AgCdPO4 (space group I-4) by DFT (PBEsol) => ε<sub>s</sub> 8.1
rhombohedral ScLuB<sub>2</sub>O<sub>6</sub> (space group R-3, rhombohedral), +1% uniaxial strain along [0001] by HSE06 hybrid DFT => lowest zone-center optical phonon frequency (negative if imaginary) 134.2 cm-1
rhombohedral InGaZnO<sub>4</sub> (IGZO) (space group R3m, rhombohedral), -2% uniaxial strain along [0001] by r2SCAN meta-GGA (remark: doubtful) => c-axis phonon thermal conductivity κ<sub>ph</sub> at room temperature 17.19 W/m-K
triclinic Ga<sub>2</sub>InAlS<sub>4</sub>Se<sub>2</sub> (space group P1, triclinic) by SevenNet-0+D3(BJ) (machine-learned potential) => compression modulus 34 GPa
AsSe5F (space group P1) by BEEF-vdW (remark: doubtful: it relaxed to a cell whose proportions differ from the given one's by over 8%) => orientationally averaged effective hole mass (harmonic average) 0.788 m_e
trigonal CuAsS (space group P-3m1, trigonal) by HISS+SOC => calculated energy gap 0.00 eV
GaNbO4 (space group F-43m) by BEEF-vdW => formation energy from the elements -2.34 eV per atom
tetragonal CdAt<sub>2</sub> (space group I-42d, tetragonal) by r2SCAN meta-GGA => density 6.344 g/cm^3, average distance from each atom to its closest neighbor 2.907 angstrom, cell length a 6.648 angstrom, unit-cell parameter c 12.61 angstrom, average distance from Cd to its 4 nearest neighbors 2.907 angstrom
rhombohedral FeRbF<sub>6</sub> (space group R-3m, rhombohedral) by GW (G₀W₀@r2SCAN) => calculated energy gap 5.58 eV
tetragonal Hg<sub>5</sub>SeTe<sub>4</sub> (space group I-4m2, tetragonal) by PET-OMat-S (machine-learned potential) => lowest zone-center optical phonon frequency (negative if imaginary) 20.37 cm-1
tetragonal Al<sub>2</sub>SiS (space group I-42d, tetragonal) by rMGGAC => calculated min. direct gap 2.102 eV
AgZnPO4 (space group I-4), +1.6% biaxial strain in the (001) plane, other dimensions held by HSE06 hybrid DFT => calculated min. direct gap 4.347 eV, strain energy E<sub>s</sub> 3.574 meV per atom, mean biaxial stress (tension positive) 2.387 GPa
orthorhombic AlLa<sub>2</sub>Te (space group Cmcm, orthorhombic) by DFT (PBEsol) => compression modulus 54 GPa
monoclinic LaSeO<sub>3</sub>F (space group P2<sub>1</sub>/m, monoclinic) by r2SCAN meta-GGA (remark: without LO-TO splitting) => highest-frequency Γ mode without LO–TO splitting 845 cm-1
BeO (space group F-43m), at 8 GPa by B3PW91 => calculated energy gap 9.07 eV; vs experiment: BeO (bromellite, P63mc) at ambient pressure: band gap = 10.2 eV
tetragonal AuRu<sub>2</sub>Sc<sub>3</sub> (space group P4/mmm, tetragonal) by HSE06 hybrid DFT => calculated energy gap 0.00 eV
trigonal TiCu<sub>2</sub>F<sub>6</sub> (space group P-31m, trigonal) by r2SCAN meta-GGA (remark: doubtful) => lowest zone-center optical phonon frequency (negative if imaginary) 55.31 cm-1
Al5P2As3 (space group R3m) by PET-MAD-S 1.6 (machine-learned potential) => formation energy from the elements -0.66 eV per atom
rhombohedral Mn (manganese) (space group R-3m, rhombohedral), at 15 GPa by r2SCAN meta-GGA (remark: without LO-TO splitting) => highest-frequency Γ mode without LO–TO splitting 317 cm-1
monoclinic Ti<sub>2</sub>HfS<sub>6</sub> (space group C2/m, monoclinic) by MACE-MPA-0+D3(BJ) (machine-learned potential) => average volume per atom 19.8 A^3/atom
orthorhombic K<sub>2</sub>CsBr<sub>3</sub> (space group Immm, orthorhombic) by DD-r2SCANH => calculated min. direct gap 7.456 eV
triclinic GaInTe<sub>2</sub>I<sub>2</sub> (space group P1, triclinic) by N12-SX => calculated energy gap 1.48 eV
Mo3Se4Te2 (space group P-3m1) by rVV10 => formation energy from the elements -0.24 eV per atom
In₂GaAlAs₃P (space group Cm) by r2SCAN+D3(BJ) => average volume per atom 24.5 A^3/atom
rhombohedral ZnHgS<sub>2</sub> (space group R3m, rhombohedral) by MACE-MPA-0 (machine-learned potential) => lowest zone-center optical phonon frequency (negative if imaginary) 23.39 cm-1
trigonal Zn<sub>3</sub>Hg<sub>2</sub>MgS<sub>6</sub> (space group P3m1, trigonal), at 1 GPa by HSE06 hybrid DFT => lowest zone-center optical phonon frequency (negative if imaginary) 22.47 cm-1
rhombohedral Ge<sub>2</sub>SiN<sub>4</sub> (space group R3m, rhombohedral) by r2SCAN meta-GGA => lowest zone-center optical phonon frequency (negative if imaginary) 152.9 cm-1, Tr(κ<sub>L</sub>)/3 at room temperature 43.82 W/m-K, phonon thermal conductivity κ<sub>ph</sub> in the plane normal to c at room temperature 43.61 W/m-K, mean κ<sub>lat</sub> of the monoisotopic crystal at room temperature 46.17 W/m-K
tetragonal Cu<sub>2</sub>NiCoRu<sub>2</sub>Ti<sub>6</sub> (space group I4mm, tetragonal) by DFT (PBEsol) => transverse sound velocity v<sub>t</sub> of the polycrystalline aggregate 2.855 km s⁻¹, θ<sub>D</sub>^el 399.7 K
tetragonal Al<sub>2</sub>InSb<sub>3</sub> (space group I-4m2, tetragonal) by DFT (PBEsol) => compression modulus 50 GPa
orthorhombic MoW<sub>2</sub>TaAs<sub>4</sub> (space group Amm2, orthorhombic) by HSE06 hybrid DFT => calculated energy gap 0.00 eV
rhombohedral GaNi<sub>2</sub>Y (space group R-3m, rhombohedral) by DFT (PBEsol) => θ<sub>D</sub>^el 333.4 K
Ti2MoSn (space group Cmcm) by HSE06 hybrid DFT => calculated energy gap 0.00 eV